Simulation summary

| crystal | system | functional | remark | Zn 2p3/2 CLS relative to the substrate component [eV] |
|---|---|---|---|---|
| hydroxylated (0001) surface of wurtzite ZnO with 5.6 bridging OH groups per nm² | surface Zn atom (bonded to 3 O, and to O of the adsorbate; 1.3 Å below the adsorbate-free surface's top heavy atom) beside intact adsorbed CO, coverage = 0.92/nm2 | PBEsol ΔSCF on r2SCAN+rVV10 geometries | the slab has an unscreened polarization field; the slab's own field lowers the top's lines by roughly 0.2 eV against the substrate's; a bond of the surface opens | 0.40 |